DFT results

amorphous InGaZnO4 of low density (4.75 g/cm³), O atom (bonded to 1 In, 1 Ga and 2 Zn; 3.10 Å from the defect) at an O vacancy holding one H (charge +1; as H on metal; the missing O was bonded to 3 In; nearest metals In at 1.9 Å, In at 2.1 Å, In at 2.1 Å, Zn at 3.2 Å and Zn at 3.4 Å) by r²SCAN (remark: not checked against measurements; a learned potential made the glass; without the cell's charged background, about 0.2 eV higher per unit of positive charge; with the core hole its sign may differ) => initial-state O 1s core-level binding energy shift relative to the O average in the defect-free film 0.74 eV, O 1s binding energy shift in the initial-state approximation, relative to the same atom without the defect 0.29 eV